First-principles data

CsAu(NH₃) (C2/c)
functional: r2SCAN shifted to the HSE06 gap
refractive index at 589 nm (nearly perpendicular to the ab plane): 2.69
refractive index at 589 nm (at 5° from a): 3.07
refractive index at 589 nm (along b): 2.98

In₂ZrBr₆ (indium zirconium bromide) (P4/mnc)
functional: r2SCAN+rVV10 shifted to the HSE06 gap
refractive index at 589 nm (across c): 2.39
refractive index at 589 nm (along c): 2.40

KCaVO₄ (potassium calcium vanadium oxide) (Cmcm)
functional: r2SCAN shifted to the HSE06 gap
refractive index at 589 nm (along a): 1.85
refractive index at 589 nm (along b): 1.91
refractive index at 589 nm (along c): 1.87

perovskite ErVO₃
functional: r2SCAN+U shifted to the HSE06 gap
refractive index at 589 nm (along a): 2.22
refractive index at 589 nm (along b): 2.17
refractive index at 589 nm (along c): 2.14